hexagonal TmAl₃C₃ in P6₃/mmc was studied in r²SCAN (remark: without LO-TO splitting), where its highest optical phonon frequency at Γ equals 849 cm⁻¹.
half-Heusler MgNiSb was studied in r²SCAN (remark: without LO-TO splitting), where its highest optical phonon frequency at Γ equals 255 cm⁻¹.
Within r²SCAN, orthorhombic Mg₂TaN₃ in Cmc2₁ (remark: without LO-TO splitting) is found to have a highest optical phonon frequency at Γ of 860 cm⁻¹.
tetragonal calcium hafnate in P4mm was studied in r²SCAN (remark: without LO-TO splitting), where its highest optical phonon frequency at Γ equals 617 cm⁻¹.